Calculated properties

compound & symmetry & case & method & effective mass of electrons [mₑ] \\
\hline
K₂Hf₂O₅ & C2/m & - & PBEsol & 0.50 \\
LaHfNO2 & Pmma & at 2.5 GPa & r2SCAN & 0.55 \\